Simulation summary

At the r²SCAN level, La2Pd3InGa4 (P-4m2) shows an E_form of -0.81 eV atom⁻¹.